low-density amorphous InGaZnO4 (4.75 g/cm³), In atom (bonded to 5 O and 1 H; to 5 O without the defect; 2.04 Å from the defect) at an O vacancy holding one H (charge -1; as H on metal; the missing O was bonded to 2 In and 1 Ga; nearest metals Ga at 1.9 Å, In at 2.0 Å, In at 2.2 Å, Zn at 3.3 Å and Zn at 3.4 Å) / DFT (r2SCAN) (remark: not checked against measurements; a learned potential made the glass; the structure isn't a minimum in HSE06; metals trap two of the electrons, and in HSE06 such forms are almost never as stable as charge +1; without the cell's charged background, about 0.2 eV higher per unit of positive charge; with the core hole its sign may differ) / initial-state In 1s core-level binding energy shift relative to the In average in the defect-free film: -0.25 eV / ΔEB(In 1s, initial state) with respect to the same site in the defect-free cell: -0.27 eV
one F atom replacing one O atom in amorphous In-Ga-Zn oxide (In:Ga:Zn atomic ratio 1:2:1), at an O site originally bonded to Ga at 1.84 Å, Ga at 1.87 Å, Zn at 2.33 Å / hybrid DFT (HSE06) (remark: a learned potential made the glass; not checked against measurements; one site in one model; includes a lasting rearrangement of the glass) / (+/-) defect level below the bottom of the conduction band: -0.70 eV
adsorbate-free Mo (110) facet, C atom (in C2H6Ga; bonded to 3 H and Ga, and to Mo of the surface) of the adsorbed product of the step GaMe3 → GaMe2* + Me*, coverage 0.89 per nm² / r2SCAN ΔSCF on r2SCAN+rVV10 geometries (remark: its lab check passed, but had no case like this; the product may have lower forms) / EB(C 1s) (EF = 0, calibrated to one experimental line): 283.43 eV
Ta(110) (clean surface), ordered monolayer of the thiol C8H18S (R-SH → RS* + ½ H2, R = octyl) / rev-vdW-DF2 (remark: not checked against measurements; a small difference, which magnifies errors) / incremental reaction energy per added molecule (3.72 → 4.35 nm⁻², negative if exothermic): -3.2 eV / incremental reaction energy per added molecule (4.35 → 5.21 nm⁻², negative if exothermic): -2.3 eV
polar orthorhombic (Pca21) Hf0.5Zr0.5O2 with La on 6.25% of the cation sites and compensating vacancies on 1.56% of the O sites, (111) film at -2% biaxial strain, one quasi-random Hf15Zr15La2O63 cell, uniform polarization reversal with oxygen crossing the cation planes, through Pbcm / HSE06 on r2SCAN+rVV10 geometries / calculated energy gap (at the transition state): 5.0 eV
intermediate species in the vapor-phase ligand exchange of MoI4 with Al(CH3)2Cl producing MoClI3 and Al(CH3)2I, triplet, with both the old and the new bonds / r2SCAN-D4//ωB97X-D3(BJ) (remark: not checked against measurements) / H_rel (298 K, separated reactants as zero): -49.7 kJ/mol
Sb-doped Pbcn Hf0.5Zr0.5O2 (6.25 cat.% Sb) with compensating O vacancies on 1.56% of O sites, stress-free, one quasi-random Hf15Zr15Sb2O63 cell / DFT (PBEsol) (remark: not checked against measurements) / shortest pseudocubic lattice parameter: 4.970 Å / intermediate-length cell edge in the pseudocubic setting: 5.212 Å / largest pseudocubic lattice parameter: 5.679 Å
bare (110) face of tungsten, reaction Hf(OiPr)4 → C12H27HfO4* + H* (by C-H scission; Hf(OiPr)4 = tetraisopropoxohafnium) at a full inhibitor layer of acetylacetone (enol) (bound by Hacac → C5H7O2* + ½ H2; 2.7 per nm²), 1.48 nm² cell, gas at 10 Pa / transition-state theory on rev-vdW-DF2//r2SCAN+rVV10 (remark: not checked against measurements; assumes that the H is carried off; with estimated vibrations) / log10 of the net rate per site in s⁻¹ at 150 °C, ignoring competing reactions: -22.8 / log10 of the net rate per site in s⁻¹ at 250 °C, ignoring competing reactions: -19.7 / log10 of the net rate per site in s⁻¹ at 350 °C, ignoring competing reactions: -17.6
cubic Y2O3 (space group Ia-3), Ti on Y's site, on the 8a site with 6 O neighbours at a mean 2.28 Å / hybrid DFT (HSE06) (remark: less sure for a partly filled d or f shell; the carriers may be the host's own; a charge may not be stable; the host's gap may be too narrow; this method missed its lab check) / (0/-) defect level above the top of the valence band: 5.24 eV / (0/-) defect level below the bottom of the conduction band: 0.42 eV
cuprite copper(I) oxide, Zn(i) diffusion, path: the lowest for long-range travel, charge 0 / DD-r2SCAN (remark: a rival form or path lies close; not checked against measurements) / lowest eigenvalue of the saddle-point elastic dipole tensor relative to the orientation-averaged ground state (positive for lattice expansion): -1.8 eV / ΔP2 (ΔP1 ≤ ΔP2 ≤ ΔP3), principal values of the saddle-point elastic dipole minus the orientation-averaged ground-state dipole, positive = expansive: 1.7 eV / largest principal value of the saddle-point elastic dipole tensor relative to the orientationally averaged ground-state dipole tensor (positive for lattice expansion): 6.4 eV
vanadium on W's site in free-standing monolayer WSSe (Janus 2H) / hybrid DFT (HSE06) (remark: such values missed their lab check) / (0/-) defect level above the top of the valence band: 0.74 eV / (0/-) defect level below the bottom of the conduction band: 1.50 eV / position of the 0/-1 defect transition level relative to E_vac: -5.07 eV
amorphous In-Zn mixed oxide with a molar In-to-Zn ratio of 1:2, In atom (neighbours O at 2.04, 2.05, 2.08 and 2.10 Å; nearest metal Zn at 3.05 Å; 2.53 Å from the defect) at an O vacancy (charge +1; the missing O was bonded to 4 In; nearest metals In at 1.9 Å, In at 2.1 Å, In at 2.5 Å, Zn at 2.9 Å and In at 2.9 Å) / DFT (r2SCAN) (remark: not checked against measurements; a learned potential made the glass; it may ionize in a larger cell; this method's Ga and In couplings were 30 to 70% too small in two measured radicals; the isotropic part lacks core polarization; this form is never the stable one in HSE06) / Fermi contact term for ¹¹⁵In: 52.2 MHz / smallest-magnitude eigenvalue of the In-115 hyperfine matrix: 51.0 MHz / ¹¹⁵In hyperfine interaction along the principal axis of second-strongest coupling: 51.1 MHz / principal ¹¹⁵In hyperfine coupling constant of greatest magnitude: 54.5 MHz
gaseous TaClBr3⁺, singlet, cation of: tribromochlorotantalum / ωB97X-D3(BJ) / Ta Hirshfeld charge: 0.63 e / Cl Hirshfeld charge: 0.05 e / Hirshfeld charge q(Br) per atom: 0.11 e
α-cristobalite SiO2(101) with 4.9 Q³ silanols/nm², C atom (in a molecule with no bond to the surface; bonded to O and 2 C; one of 2 alike) of intact adsorbed acetylacetone (enol), coverage 0.61 per nm² / HSE06 ΔSCF on r2SCAN+rVV10 geometries (remark: not checked against measurements) / C 1s XPS chemical shift with respect to the C atom of gaseous acetylacetone that is bonded to O and 2 C and lies 1.25, 1.43 and 1.50 Å from its non-hydrogen neighbours: 0.33 eV
the aqueous cleavage of the Ti-O bond of Ti(OH)3-OTi(OH)3 (a cluster model of TiO2) by OH⁻, 3 further explicit waters, etchant at 1 mol/L, hydrolysis / ωB97M-V/C-PCM//B3LYP-D4 (remark: this method missed its lab check; the metal has fewer neighbors than in many solids, so may react far more easily than its film; the metal may hold too few waters; ωB97M-V's barriers on metals are below measured ones; forms with a further bridge, which can be much lower, were left out) / Δ‡G at 25 °C (greatest increase from the reactants or any preceding local minimum): 34.0 kJ/mol / log10 of the Eyring rate constant per bond (s⁻¹) at 25 °C and 1 M etchant: 6.8
2H-molybdenum disulphide (space group P63/mmc), indium incorporated on the molybdenum sublattice / DD-RSH-CAM (remark: this method missed its lab check) / lowest stable net charge: -2 e
bimolecular gas-phase exchange WCl6 + Al(CH3)3 → W(CH3)Cl5 + Al(CH3)2Cl / ωB97X-D3(BJ) / length of the newly formed W–C bond in the first product: 2.14 Å / Mayer bond index for the W-C bond formed in the first product: 1.05 / Hirshfeld charge of W in the first product: 0.57 e / interatomic distance R(Al-Cl) of the newly created bond in the second product: 2.11 Å / MBO of the newly formed Al–Cl bond in product 2: 1.14 / Al Hirshfeld charge (product 2): 0.58 e
gas-phase reaction AlBr3 + H2O → AlBr2(OH) + HBr / ωB97M-V//PBE0-D3(BJ) (remark: not checked against measurements; the saddle lies below the separated products; the reactants first form a complex; the barrier from the reactants' complex may be much higher) / single-step enthalpy of the transition state relative to separated reactants at 298 K: -13.5 kJ/mol / Δ‡G (one step, 298 K, 1 bar, from separated reactants): 24 kJ/mol / Δ‡G (one step, 500 K, 1 bar, from separated reactants): 50 kJ/mol / Δ‡G (one step, 700 K, 1 bar, from separated reactants): 76 kJ/mol
gas-phase dissociative ionization e⁻ + CH3CO → CMe + O⁺ + 2 e⁻, parent molecule: acetyl radical / ωB97M-V//ωB97X-D3(BJ) (remark: not checked against measurements) / 0 K thermochemical limit for the reaction: 21.58 eV
wet-etch step in which aqueous OH⁻ breaks the V-O bond of the V2O5 cluster model VO(OH)2-OVO(OH)2, 3 further explicit waters, etchant at 1 mol/L, hydrolysis / LC-ωPBE-D3(BJ)/SMD//B3LYP-D4 (remark: this method missed its lab check; the metal has fewer neighbors than in many solids, so may react far more easily than its film; the metal may hold too few waters; ωB97M-V's barriers on metals are below measured ones; forms with a further bridge, which can be much lower, were left out) / Δ‡G at 25 °C (greatest increase from the reactants or any preceding local minimum): 39.5 kJ/mol / log10 of the Eyring rate constant per bond (s⁻¹) at 25 °C and 1 M etchant: 5.9
the reaction Ta(CH3)2(NH)Cl2* → Ta(CH3)2NCl2* + H* on N-terminated ε-TaN(10-11) / harmonic transition-state theory on RPBE//rev-vdW-DF2 (remark: a reactant or product has no intact minimum) / log10 of the reverse reaction rate per site in s⁻¹ at unit coverages and 300 °C: -3.2
borosilicate glass with an atomic ratio B:Si = 4:15 (modeled as Si30B8O72), reaction B-O + H2O → B-OH + H-O of one molecule with one B-O bond, at one 1.36 Å bond picked for a low transition state, with the attacked B bonded to 3 O, and the leaving O to 1 B and 1 Si at an angle of 141° to the bond / r2SCAN+rVV10 (remark: this method missed its lab check on reaction energies; the glass is a bond-switching model) / overall reaction energy from the free gas molecule and guest-free glass to the product (negative if downhill): -0.61 eV
reaction in which H2O2 in water oxidizes the silicon–germanium bond of the SiGe model cluster Si(SiH3)2(OH)-GeH3, 3 further explicit waters, etchant at 1 mol/L, multistep oxidation / ωB97M-V/C-PCM//B3LYP-D4 (remark: this method missed its lab check) / free energy of the pre-reaction complex with respect to the isolated reactants at 25 °C: 23.7 kJ/mol / ΔG(INT1, adduct) at 25 °C relative to separated reactants: 79.8 kJ/mol / relative Gibbs energy of TS2 (hydrogen transfer, 25 °C, separated reactants as zero): 84.0 kJ/mol / relative Gibbs energy of the adduct INT2 (25 °C, separated reactants as zero): 71.5 kJ/mol / Gibbs energy of the third transition state relative to the separated reactants (Ge-O forms, Si-Ge breaks, O-O breaks and 2 H transfers, 25 °C): 89.0 kJ/mol / product-complex free energy at 25 °C, referenced to the free reactants: -423.8 kJ/mol
hexagonal lanthana, missing lanthanum atom, charge 0, spin 1/2, about C1 symmetry, nucleus: O with 1 O at 1.33 Å and 5 La at 2.78 to 2.91 Å, 1.33 Å from the atom with the most spin / r2SCAN on HSE06 geometries (remark: a lower, rearranged state exists; the state is in doubt; the sign means little, as η is near 1) / nuclear quadrupole coupling constant of ¹⁷O: -13.9 MHz
rock salt GaN with Zn on 12.5% of the cation sites and Hf on 12.5% of the cation sites, stress-free, one quasi-random Ga36Zn6Hf6N48 cell / DFT (PBEsol) (remark: the same calculation in r2SCAN+rVV10 missed its lab check) / E − Ewz: 568.7 meV per formula unit
amorphous In-Zn mixed oxide with a molar In-to-Zn ratio of 1:1, In atom (neighbours O at 2.09, 2.09, 2.11, 2.23, 2.29 and 2.59 Å; nearest metal Zn at 2.89 Å; 4.53 Å from the defect) at interstitial H (charge 0; as H on metal; nearest metals Zn at 1.8 Å, Zn at 1.8 Å, Zn at 2.9 Å, Zn at 3.1 Å and In at 3.6 Å) / HSE06 on r2SCAN geometries (remark: a learned potential made the glass; this form is never the stable one in HSE06) / s contribution to the local spin moment in the PAW sphere: -0.001 electrons / p-projected spin density integrated over the atomic PAW sphere: 0.000 electrons / d-orbital spin population in the atom's PAW sphere: 0.001 electrons
clean (100) surface of TiN, tricarbonyl(trimethylenemethane)ruthenium adsorbed on a full inhibitor layer of benzenethiol (bound by PhSH → C6H5S* + ½ H2; 2.8 per nm²), less one molecule per cell,, 1.78 nm² cell, gas at 10 Pa / transition-state theory on optB88-vdW//r2SCAN+rVV10 (remark: not checked against measurements; its electronic state is in doubt; with estimated vibrations) / log10 of the equilibrium fractional coverage by the intact molecule at 250 °C, ignoring reactions: -4.0
amorphous In-Zn mixed oxide with a molar In-to-Zn ratio of 1:5, O vacancy (charge +1; the missing O was bonded to 1 In and 3 Zn; nearest metals Zn at 1.3 Å, Zn at 1.7 Å, Zn at 2.3 Å, In at 2.6 Å and Zn at 3.3 Å) / LAK on r2SCAN geometries (remark: not checked against measurements; a learned potential made the glass; it may ionize in a larger cell; this form is never the stable one in HSE06) / square root of the second central moment of the full EPR spectrum due to In, Ga and H hyperfine interactions: 8.7 mT / rms width of the whole ESR spectrum from In, Ga and H hyperfine coupling with the dominant nucleus omitted: 2.9 mT / PR_spin (fraction of cell, ≈150 atoms): 0.073
Br-loss channel forming BBr⁻ in DEA to gaseous BBr2 / r2SCAN-D4//ωB97X-D3(BJ) (remark: not checked against measurements) / 0 K thermochemical limit for the reaction: 2.79 eV
CHCHCHC(a) → CHCHC(a) + CH(a) on oxygen-precovered ruthenium (0001) at 11.8 O nm⁻², 1.02 nm² cell / r2SCAN+rVV10//rev-vdW-DF2 (remark: the same calculation in rev-vdW-DF2 missed its lab check on clean surfaces' barriers) / ETS − EIS, with the adsorbed reactant as initial state: 1.00 eV / transition-state destabilization relative to the clean surface, both energies referenced to the gas (positive = less stable): 2.52 eV
N dangling bond (backed by two Si) near the interface of Si3N4 on Si(001), 4.4 Å into the amorphous Si3N4 from interface 1, total charge 0, reaction: N• + H2 → N-H + H / HISS (remark: one path at one site in one model; the products have a lower arrangement; not checked against measurements) / reverse barrier: 0.64 eV
gaseous Hf(NMe2)2, name: bis(dimethylamido)hafnium / ωB97X-D3(BJ) / Hf Hirshfeld charge: 0.30 e / Hirshfeld charge on each NMe2 ligand: -0.15 e